First-principles data

InGaZnO4 quenched into the amorphous state at 3 K ps⁻¹, In atom (with a share of the trapped electrons; neighbours O at 2.13, 2.21, 2.24, 2.27 and 2.47 Å; nearest metal In at 2.84 Å; 5.51 Å from the defect) at an O vacancy holding one H (charge -1; as H on metal; the missing O was bonded to 1 In, 1 Ga and 2 Zn; nearest metals Zn at 1.6 Å, Zn at 1.9 Å, Ga at 2.2 Å, In at 2.6 Å and Ga at 3.0 Å)
functional: LAK ΔSCF on r2SCAN geometries
remark: not checked against measurements; a learned potential made the glass; metals trap two of the electrons, and in HSE06 such forms are almost never as stable as charge +1; without the cell's charged background, about 0.2 eV higher per unit of positive charge
In 3d BE shift vs. mean In BE of the defect-free film: -0.59 eV